DFT results

aqueous cleavage of the Sn-O bond of Sn(OH)3-OIn(OH)2(H2O) (a cluster model of an oxide of In, Ga, Zn or Sn, such as IGZO or ITO) by acid hydrolysis with H3O⁺, 3 further explicit waters, etchant at 1 mol/L, hydrolysis | r2SCAN-D4/SMD//B3LYP-D4 (remark: this method missed its lab check; the metal has fewer neighbors than in many solids, so may react far more easily than its film; the metal may hold too few waters; ωB97M-V's barriers on metals are below measured ones; forms with a further bridge, which can be much lower, were left out) | overall free-energy barrier ΔG‡ (25 °C, largest climb from the reactants or any earlier minimum) 50.2 kJ mol⁻¹ | log10 k (Eyring, per bond, k in s⁻¹, 25 °C, 1 M etchant) 4.0
conversion of surface-bound HCOOH to surface-bound CHOH and one O adatom on Ir(111) with acac preadsorbed at an areal density of 1.9 nm⁻², 1.61 nm² cell, acac: acetylacetonate | harmonic transition-state theory on rev-vdW-DF2 (remark: this method missed its lab check on clean surfaces' barriers; any barrier to entering the layer is left out) | log10 of the unblocked reaction probability per gas-surface encounter at 300 °C (no blocking by the layer) -6.5
clean Rh(111), band of the symmetric C-H stretch of CH3 bonded to O (one mode per cell) at the reacting site before the step OMe* + H* → MeOH (earlier: MeOH dissociates at a bond to H), 1.0 nm² cell | rev-vdW-DF2 (remark: such values missed their lab check in r2SCAN+rVV10) | harmonic frequency 2917 cm⁻¹
bare AlN(10-10), ordered monolayer of the phosphonic acid C7H9O3P (R-PO(OH)2 → RPO3H* + H*, R = benzyl, H* on a surface anion) | BEEF-vdW on rev-vdW-DF2 geometries (remark: this kind of calculation missed its lab check; at one density or more, protons moved, so the layer isn't quite the equation's product; at one density or more, the molecules pull a cation off the surface, and may etch it) | surface density that minimises the energy per adsorbed molecule (2.59, 3.24 and 4.32 compared) 3.24 molecules/nm²